{"compound": "Te2GeO6(010) surface", "space_group": "P2_1/c", "system": "13.8 Å film", "method": "HSE", "electron affinity χ [eV]": 3.79}
{"compound": "cadmium chloride", "space_group": "R-3m", "system": "isolated sheet, 1 layer", "method": "rev-vdW-DF2", "electron affinity χ [eV]": 4.29}
{"compound": "Ge2SiN4(010) surface", "space_group": "P2_1/m", "system": "4.6 Å film", "method": "GGA-PBE", "electron affinity χ [eV]": 5.50}
{"compound": "Cd2P3I(001) surface", "space_group": "C2/c", "system": "7.4 Å film", "method": "PBE+D3(BJ)", "electron affinity χ [eV]": 4.52}
{"compound": "AlSb", "space_group": "F-43m", "system": "(110) surface, 6.6 Å film", "method": "GGA-PBEsol", "electron affinity χ [eV]": 4.89, "expt.": "electron affinity = 3.6 eV (single crystal, (110) face, 300 K)"}
{"compound": "RbLi2H3(11-20) surface", "space_group": "P-3m1", "system": "10.0 Å film", "method": "GGA-PBEsol", "remark": "doubtful: the cells may differ in a second way, such as a distortion that only some of them made, so their differences needn't come from the stated change", "electron affinity χ [eV]": 0.80}
{"compound": "Zn2CdHg3Te6(010) surface", "space_group": "Cm", "system": "6.7 Å film", "method": "HSE", "electron affinity χ [eV]": 3.57}
{"compound": "ferroelectric lithium niobate(11-20) surface", "system": "5.2 Å film", "method": "HSE06@PBE", "electron affinity χ [eV]": 2.07, "expt.": "LiNbO3 (R3c): electron affinity = 1.5 eV"}